Computed values

Formula, Case, Theory, Remark, ¹⁷O quadrupole coupling constant (C_Q) [MHz]
reduced-density amorphous InGaZnO₄ (ρ = 5.53 g cm⁻³), "O atom (bonded to 1 In, 1 Ga and 1 Zn; 3.83 Å from the defect) at interstitial H (charge -1; as a hydroxyl; nearest metals Ga at 2.6 Å, Ga at 2.7 Å, Zn at 2.8 Å, In at 2.9 Å and In at 3.0 Å)", HSE06 on r²SCAN geometries, "such values missed their lab check; a learned potential made the glass; metals trap two of the electrons, and in HSE06 such forms are almost never as stable as charge +1; includes a lasting rearrangement of the glass", 5.10